{"formula": "bare W(110) versus methylated amorphous SiO₂ (SiOCH model) with 2.8 Si-CH₃ per nm² and 1.4 OH per nm²", "case": "initial uptake of bis(ethylcyclopentadienyl)ruthenium after the inhibitor acetic acid (100 Pa; a layer with a one-molecule gap in each cell wherever it stays, which leaves SiOCH with none), precursor pressure of 10 Pa", "xc": "transition-state theory on optB88-vdW//r2SCAN+rVV10 (no better than guessing on published processes)", "remark": "r2SCAN+rVV10 missed its lab check on sticking probabilities; first steps on ideal surfaces, not a film's selectivity; one patch of a glass that a learned potential made; the limits are for a further step that takes 1 s or no time; the slab may have a lower form; this approach missed its lab check on selectivity; uptake on SiOCH may be too high; uptake on W(110) is rough", "lower estimate of log10 of the relative uptake rate, W(110) vs. SiOCH, at T = 150 °C": -4.7, "upper bound for the uptake rate on W(110) relative to that on SiOCH, as log10, at 150 °C": -1.0}